Calculated properties

Within r2SCAN, NaMn₂AsTe [I4mm, tetragonal] is found to have a largest altermagnetic splitting between spin-up and spin-down bands of 0.66 eV, an average AM spin splitting of 0.251 eV and an energy of the lowest non-altermagnetic order relative to the lowest altermagnetic order of 5.7 meV per magnetic atom. SrMgMn₂Ge₂ [P4/nmm, tetragonal] was studied in r2SCAN, where its largest altermagnetic splitting between spin-up and spin-down bands equals 0.35 eV, its average AM spin splitting equals 0.085 eV and its energy of the lowest non-altermagnetic order relative to the lowest altermagnetic order equals 1.0 meV per magnetic atom. Within r2SCAN+rVV10, OsO₂F [P2₁2₁2₁, orthorhombic] is found to have a largest altermagnetic splitting between spin-up and spin-down bands of 0.14 eV, an average AM spin splitting of 0.020 eV and an energy of the lowest non-altermagnetic order relative to the lowest altermagnetic order of 78.0 meV per magnetic atom. CsCuPdF₆ [C2/c, monoclinic] was studied in r2SCAN, where its largest altermagnetic splitting between spin-up and spin-down bands equals 0.23 eV, its average AM spin splitting equals 0.045 eV and its energy of the lowest non-altermagnetic order relative to the lowest altermagnetic order equals 1.2 meV per magnetic atom. Co₃CrI₈ [C2/c, monoclinic] was studied in r2SCAN+U+rVV10, where its largest altermagnetic splitting between spin-up and spin-down bands equals 0.25 eV, its average AM spin splitting equals 0.110 eV and its energy of the lowest non-altermagnetic order relative to the lowest altermagnetic order equals 0.8 meV per magnetic atom. AgNiCl₃ [R3c, rhombohedral] was studied in r2SCAN+U, where its largest altermagnetic splitting between spin-up and spin-down bands equals 0.06 eV and its energy of the lowest non-altermagnetic order relative to the lowest altermagnetic order equals 20.7 meV per magnetic atom. VTcI₆ [Cc, monoclinic] was studied in r2SCAN+rVV10, where its largest altermagnetic splitting between spin-up and spin-down bands equals 0.29 eV, its average AM spin splitting equals 0.077 eV and its energy of the lowest non-altermagnetic order relative to the lowest altermagnetic order equals 1.3 meV per magnetic atom. CuFeS₂ [Fmm2, orthorhombic] was studied in r2SCAN, where its largest altermagnetic splitting between spin-up and spin-down bands equals 0.37 eV, its average AM spin splitting equals 0.076 eV and its energy of the lowest non-altermagnetic order relative to the lowest altermagnetic order equals 21.8 meV per magnetic atom. Within r2SCAN+U, FeNF₃ [I4₁md, tetragonal] is found to have a largest altermagnetic splitting between spin-up and spin-down bands of 0.44 eV, an average AM spin splitting of 0.063 eV and an energy of the lowest non-altermagnetic order relative to the lowest altermagnetic order of 1.9 meV per magnetic atom. Within r2SCAN+rVV10, chalcopyrite MnSiP₂ is found to have a largest altermagnetic splitting between spin-up and spin-down bands of 0.27 eV, an average AM spin splitting of 0.042 eV and an energy of the lowest non-altermagnetic order relative to the lowest altermagnetic order of 37.3 meV per magnetic atom. Within r2SCAN+U, Fe3V2SbO12 [Cc] is found to have a largest altermagnetic splitting between spin-up and spin-down bands of 0.40 eV, an average AM spin splitting of 0.081 eV and an energy of the lowest non-altermagnetic order relative to the lowest altermagnetic order of 20.7 meV per magnetic atom. GdFeO₃ [Pnma, orthorhombic] was studied in r2SCAN+U, where its largest altermagnetic splitting between spin-up and spin-down bands equals 0.09 eV, its average AM spin splitting equals 0.014 eV and its energy of the lowest non-altermagnetic order relative to the lowest altermagnetic order equals 32.6 meV per magnetic atom. Within r2SCAN, CrTcF₈ [C2/c, monoclinic] is found to have a largest altermagnetic splitting between spin-up and spin-down bands of 0.16 eV, an average AM spin splitting of 0.028 eV and an energy of the lowest non-altermagnetic order relative to the lowest altermagnetic order of 4.4 meV per magnetic atom. PbCu₂Mn₂Fe₂S₇ [C2, monoclinic] was studied in r2SCAN, where its largest altermagnetic splitting between spin-up and spin-down bands equals 0.26 eV, its average AM spin splitting equals 0.038 eV and its energy of the lowest non-altermagnetic order relative to the lowest altermagnetic order equals 21.4 meV per magnetic atom. Within r2SCAN, Fe(OH)2Cl [P-421m] is found to have a largest altermagnetic splitting between spin-up and spin-down bands of 0.27 eV, an average AM spin splitting of 0.036 eV and an energy of the lowest non-altermagnetic order relative to the lowest altermagnetic order of 2.2 meV per magnetic atom. Within r2SCAN+U, NaMnF₃ [Pnma, orthorhombic] is found to have a largest altermagnetic splitting between spin-up and spin-down bands of 0.02 eV, an average AM spin splitting of 0.002 eV and an energy of the lowest non-altermagnetic order relative to the lowest altermagnetic order of 7.9 meV per magnetic atom.